Calculated properties

r²SCAN run on YFe₄Si(010) surface in Cmmm, Fe termination above 2 Fe and, on the other side, YSi termination above Fe finished: mean E_surf = 1.78 J/m^2, average isotropic surface stress (positive = tensile) = 1.5 N/m
r²SCAN run on Cu₂ZnSiSe₃S(110) surface in Cm, half a layer of Zn termination above Se finished: mean E_surf = 0.50 J/m^2, average isotropic surface stress (positive = tensile) = -0.1 N/m